{"compound": "bare W(100) slab", "system": "one impact of a neutral 25 eV He atom, incident along the normal, on a line that passes 1.46 Å from W at the top and 1.59 Å from W at the top, slab at 0 K", "method": "r²SCAN molecular dynamics", "remark": "not checked against measurements; one trajectory, not a mean", "kinetic energy of the reflected He [eV]": 13.77, "share of its energy that the reflected He keeps [%]": 55.1, "exit angle of the reflected He (from the normal) [degrees]": 42, "scattering angle of the reflected He (from its incident direction) [degrees]": 138}